First-principles data

- Sn2HfSiO8 (Pmmn, no. 59): r²SCAN formation enthalpy -2.6 eV per atom
- C14H14Cl2N2OCd (P-1): r²SCAN+D3(BJ) formation enthalpy -0.2 eV per atom